Within r2SCAN0, Sr2Ca3Bi2O2 (space group P-4m2) is found to have a mixing energy relative to Sr5Bi2O2 and Ca5Bi2O2 in the P4/mmm structure of 11.19 meV per atom.
strontium calcium bismuth oxide (Sr3Ca2Bi2O2) (space group P-4m2) was studied in MS2 (remark: doubtful: it includes the strain energy of another functional's geometry), where its mixing energy relative to Sr5Bi2O2 and Ca5Bi2O2 in the P4/mmm structure equals 30.16 meV per atom.